Task: estimate the PBEsol result for I substituting for Se in CsCuCdSe2 (Cmme) (1 in 12) (remark: doubtful: the moment doesn't fit the electron count, so bands are partly filled on this k-mesh).
Answer: net magnetic moment of the simulation cell (spin only) 0.667 Bohr magnetons and largest local magnetic moment (spin contribution) 0.077 Bohr magnetons

Q: What does r2SCAN+rVV10 give for a neutral Cs vacancy in Bi2Cs2MgSr (P-4m2, No. 115) (periodic cell with 24 atoms)?
A: The net magnetic moment of the simulation cell (spin only) is 1 Bohr magnetons and the largest local magnetic moment (spin contribution) is 0.137 Bohr magnetons.

Q: What does PBEsol give for a neutral Ni antisite on the Co site in CoCuNiO4 (Imma, No. 74) (periodic cell with 28 atoms) (remark: doubtful)?
A: The net magnetic moment of the simulation cell (spin only) is 0.151 Bohr magnetons and the largest local magnetic moment (spin contribution) is 0.033 Bohr magnetons.

Task: estimate the r2SCAN result for P substituting for O (site 1 of 3) in a sheet of SnI2O6F2 (1 in 18).
Answer: net magnetic moment of the simulation cell (spin only) 1 Bohr magnetons and largest local magnetic moment (spin contribution) 0.570 Bohr magnetons

Task: estimate the PBEsol result for a Se-on-O substitution (2-fold site) in MgO3V (Cmcm, No. 63) (on 1 of 18 sublattice sites).
Answer: net magnetic moment of the simulation cell (spin only) 6 Bohr magnetons and largest local magnetic moment (spin contribution) 0.978 Bohr magnetons

Q: What does HISS give for a Fe-on-Nb substitution (site 2 of 2) in MoNb2S8Ta (P1, No. 1) (on 1 of 4 sublattice sites)?
A: The net magnetic moment of the simulation cell (spin only) is 4.985 Bohr magnetons and the largest local magnetic moment (spin contribution) is 3.498 Bohr magnetons.

Q: What does r2SCAN give for a C-on-N substitution (6-fold site) in ordered Mg2.5Zn0.5N2 (Pmmn, No. 59) (on 1 of 16 sublattice sites)?
A: The net magnetic moment of the simulation cell (spin only) is 1 Bohr magnetons and the largest local magnetic moment (spin contribution) is 0.478 Bohr magnetons.

Task: estimate the SOGGA result for a Nb-on-vanadium substitution in CaO5V2 (Pmmn, No. 59) (25% Nb substitution) (remark: not the ground state; doubtful: the moment doesn't fit the electron count, so bands are partly filled on this k-mesh).
Answer: net magnetic moment of the simulation cell (spin only) 3.25 Bohr magnetons and largest local magnetic moment (spin contribution) 1.152 Bohr magnetons

Task: estimate the DSH result for F substituting for O (4-fold site) in M-type GdTaO4 (C2/c) (6.25% F) (remark: doubtful: the run may have ended in a false, metastable or unconverged electronic or spin state).
Answer: net magnetic moment of the simulation cell (spin only) 27 Bohr magnetons

Q: What does LDA give for a neutral H vacancy in CaHPZn (P6_3mc, No. 186) (periodic cell with 32 atoms) (remark: doubtful: the moment doesn't fit the electron count, so bands are partly filled on this k-mesh)?
A: The net magnetic moment of the simulation cell (spin only) is 0.886 Bohr magnetons and the largest local magnetic moment (spin contribution) is 0.297 Bohr magnetons.

Q: What does PBEsol give for a Cr-on-Ta substitution in Ba2BiO6Ta (R-3, No. 148) (on 1 of 4 sublattice sites)?
A: The net magnetic moment of the simulation cell (spin only) is 1 Bohr magnetons and the largest local magnetic moment (spin contribution) is 0.923 Bohr magnetons.

Q: What does r2SCAN+D3(BJ)-ATM give for a neutral Ag vacancy in AgF6Ti (P-1, No. 2) (periodic cell with 32 atoms)?
A: The net magnetic moment of the simulation cell (spin only) is 1 Bohr magnetons and the largest local magnetic moment (spin contribution) is 0.318 Bohr magnetons.

Q: What does PBEsol give for a Nb-on-Cu substitution in Cu2ZnSnS4 (copper zinc tin sulfide) (I-42m, No. 121) (on 1 of 10 sublattice sites) (remark: doubtful: the moment doesn't fit the electron count, so bands are partly filled on this k-mesh)?
A: The net magnetic moment of the simulation cell (spin only) is 0.819 Bohr magnetons and the largest local magnetic moment (spin contribution) is 0.300 Bohr magnetons.

Task: estimate the r2SCAN result for a neutral O vacancy (6-fold site) in Mg6MnO8 (Fm-3m) (30-atom cell).
Answer: net magnetic moment of the simulation cell (spin only) 6 Bohr magnetons and largest local magnetic moment (spin contribution) 2.605 Bohr magnetons

Task: estimate the r2SCAN result for a P-on-Se substitution in MgSe (magnesium selenide) (P4_2/mnm, No. 136) (on 1 of 16 sublattice sites).
Answer: net magnetic moment of the simulation cell (spin only) 1 Bohr magnetons and largest local magnetic moment (spin contribution) 0.489 Bohr magnetons

Task: estimate the LDA result for a Cl-on-Se substitution (site 1 of 3) in ordered GaSe0.375S0.625 (P1, No. 1) (on 1 of 6 sublattice sites) (remark: doubtful: the moment doesn't fit the electron count, so bands are partly filled on this k-mesh).
Answer: net magnetic moment of the simulation cell (spin only) 0.703 Bohr magnetons and largest local magnetic moment (spin contribution) 0.182 Bohr magnetons